Simulation summary

At the r2SCAN with semicore states level, a Ga atom (bonded to 4 O at 1.82 to 1.89 Å) (the 2nd highest in coupling of 3 such) in amorphous 1:2:1 indium-gallium-zinc oxide (quenched structure 6, no defects) (remark: such values missed their lab check; a learned potential made the glass) shows a quadrupole coupling C_Q of ⁷¹Ga of 14.8 MHz.
At the r²SCAN level, a Ga atom (bonded to 4 O; 2.52 Å from the defect) at an O vacancy holding one H (charge -1; as H on metal; the missing O was bonded to 4 Zn; nearest metals Zn at 1.6 Å, Zn at 1.8 Å, Zn at 1.8 Å, Zn at 2.3 Å and Zn at 3.1 Å) in amorphous 1:3:6 indium-gallium-zinc oxide (remark: such values missed their lab check; a learned potential made the glass; metals trap two of the electrons, and in HSE06 such forms are almost never as stable as charge +1) shows a quadrupole coupling C_Q of ⁷¹Ga of -10.9 MHz and a field-gradient asymmetry η of 0.37.
According to r2SCAN with semicore states, a Ga atom (bonded to 4 O at 1.75 to 1.91 Å) in amorphous gallium zinc oxide with an atomic Ga:Zn ratio of 5:1 (quenched structure 4, no defects) (remark: such values missed their lab check; a learned potential made the glass) has a quadrupole coupling C_Q of ⁷¹Ga of -28.2 MHz.
According to HSE06 on r2SCAN geometries, a Ga atom (bonded to 4 O; 3.55 Å from the defect) at an O vacancy (charge 0; the missing O was bonded to 3 Ga; nearest metals Ga at 1.4 Å, Ga at 1.7 Å, Ga at 2.5 Å, Ga at 3.3 Å and Ga at 3.4 Å) in amorphous-phase Ga₂O₃ (remark: such values missed their lab check; a learned potential made the glass) has a quadrupole coupling C_Q of ⁷¹Ga of 16.6 MHz.